With DFT-PBEsol, we obtain for a C atom occupying a N lattice site (CN) (next to 3 Mo and 3 Ta) in Mo3TaN4 in P-6m2 (6.25% C) (remark: doubtful: the cells may differ in a second way, such as a distortion that only some of them made, so their differences needn't come from the stated change) a mean dopant–neighbour distance over the 6 closest atoms of 2.167 Å.
Calculations on an As atom occupying a Sb lattice site (AsSb) (site 1 of 3) in BiSbTe2 in P3m1 (1 in 9) with PBE+D3 (remark: doubtful) yield a substitution energy of 0.11 eV.
With DFT-PBEsol, we obtain for the (100) surface of monoclinic sodium azide (11.8 Å film) an average nearest-neighbour interatomic distance of 1.501 Å, a distance between the top and bottom atomic planes of the slab of 9.688 Å and a shortest nearest-neighbor distance of 1.176 Å.
Calculations on a neutral As vacancy (VAs) in rock-salt aluminium arsenide (54-atom cell) with DFT-PBEsol yield a density of states N(E) averaged over approximately EF ± 0.4 eV of 0.322 states/eV per atom.